Calculated properties

FrRb₃Se₂ (space group P-4m2), neutral rubidium vacancy (site 3 of 3), 24-atom supercell, elemental reference states
functional: DFT-r2SCAN
ΔEf: 2.84 eV

NbIr₇ (space group Fm-3m), neutral iridium vacancy (next to 10 Ir and 2 Nb), Nb-rich limit, 32-atom supercell
functional: PET-OMAD-S (machine-learned potential)
ΔEf: 1.94 eV